DFT results

Q: What does RPBE give for a BiIn2(10-10) slab (P63/mmc) (remark: perhaps lowered by a distortion)?
A: The surface energy is 0.2 J/m2.

Task: estimate the r2SCAN result for FeSi-type RhSn.
Answer: heat of formation -0.5 eV/atom

Task: estimate the r2SCAN result for AuCr7N16 (Amm2).
Answer: net magnetic moment μ 0.1 Bohr magnetons per atom

Q: What does PBEsol give for the (210) surface of ZrCuGe (Pnma)?
A: The WF is 4.3 eV.

Task: estimate the r²SCAN+rVV10 result for Bi4MgTe7 (P-3m1).
Answer: mean atomic volume 34 Å³ per atom

Q: What does r²SCAN+rVV10 give for Sc4Te5 (I4/m)?
A: The ρ is 5.53 g/cm^3, the decomposition energy ΔEd (compound minus competing phases) is 42 meV atom⁻¹, the cohesive energy (E_coh) is 4.67 eV/atom and the density of states at the Fermi level is 0.48 per eV per atom.

Q: What does r2SCAN give for a C2GaTi3(10-11) slab (P63/mmc)?
A: The surface energy is 2.3 J/m2.

Task: estimate the r2SCAN result for an As4Ga2SiZn(1 0 2) slab (I-42m).
Answer: r2SCAN molecular adsorption energy of H2 -0.05 eV

Q: What does r²SCAN+rVV10 give for O7Sc2Ti2 (I-4)?
A: The ρ is 4.14 g/cm^3, the decomposition energy ΔEd (compound minus competing phases) is 69 meV atom⁻¹ and the cohesive energy (E_coh) is 7.02 eV/atom.

Task: estimate the HSEsol result for Ag4Zn7In4GeTe16 (I-4).
Answer: heat of formation -0.4 eV/atom

Task: estimate the r²SCANh result for Be15CdSi16As32 (I-4).
Answer: theoretical energy gap 1.8 eV

Task: estimate the DD-RSH-CAM with spin-orbit coupling result for CaHf4O12Sr3 (Pm).
Answer: theoretical energy gap 7.3 eV

Task: estimate the HSE06 result for BrLuO3Ti (C2/m).
Answer: optical dielectric constant 4.30, min ω_opt(Γ) 78 cm-1 and maximum phonon frequency ω_max at Γ (with NAC) 814 cm-1

Q: What does r2SCAN give for an AuGa2Tm(0 2 1) slab (Cmcm)?
A: The surface energy is 1.1 J/m2.

Task: estimate the r²SCAN+U result for 12R-Ba4CeMn3O12.
Answer: heat of formation -2.8 eV/atom

Task: estimate the r2SCAN result for C16Nb8SnTa7 (P-1) (spin polarization neglected).
Answer: theoretical energy gap 0.0 eV